{"compound": "BaCaPd4In2", "space_group": "P-6m2", "method": "r²SCAN", "resistivity–mean free path product along the worst axis [×10⁻¹⁶ Ω m²]": 34.7}
{"compound": "Y2ZnAl3", "space_group": "Fmmm", "method": "r²SCAN", "resistivity–mean free path product along the worst axis [×10⁻¹⁶ Ω m²]": 19.2}
{"compound": "Zr₅Rh₆Zn", "space_group": "Immm, #71", "method": "r²SCAN", "resistivity–mean free path product along the worst axis [×10⁻¹⁶ Ω m²]": 19.9}
{"compound": "Ta₄Rh₅", "space_group": "I4/mmm, #139", "method": "r²SCAN", "resistivity–mean free path product along the worst axis [×10⁻¹⁶ Ω m²]": 19.4}
{"compound": "La₂NiPdSb₂", "space_group": "P6̄m2, #187", "method": "r²SCAN", "resistivity–mean free path product along the worst axis [×10⁻¹⁶ Ω m²]": 203}
{"compound": "Pd₄Au₅Zn₂", "space_group": "P2/m, #10", "method": "r²SCAN", "resistivity–mean free path product along the worst axis [×10⁻¹⁶ Ω m²]": 13.9}
{"compound": "ZnGa₆Al₂", "space_group": "P6̄m2, #187", "method": "r²SCAN", "resistivity–mean free path product along the worst axis [×10⁻¹⁶ Ω m²]": 6.55}
{"compound": "Sc₈IrAl₂", "space_group": "Immm, #71", "method": "r²SCAN", "resistivity–mean free path product along the worst axis [×10⁻¹⁶ Ω m²]": 41.8, "degree of spin polarization of the current [%]": 13}
{"compound": "PrPt2B2C", "space_group": "I4/mmm", "method": "r²SCAN", "resistivity–mean free path product along the worst axis [×10⁻¹⁶ Ω m²]": 13.5}
{"compound": "BaSr2Ga2Al3", "space_group": "P63/mmc", "method": "r²SCAN", "resistivity–mean free path product along the worst axis [×10⁻¹⁶ Ω m²]": 46.6}
{"compound": "Hf2NbRu3", "space_group": "P4/mmm", "method": "r²SCAN", "resistivity–mean free path product along the worst axis [×10⁻¹⁶ Ω m²]": 29.5}
{"compound": "Y2RhIrB2N2", "space_group": "P-4m2", "method": "r²SCAN", "resistivity–mean free path product along the worst axis [×10⁻¹⁶ Ω m²]": 38.2}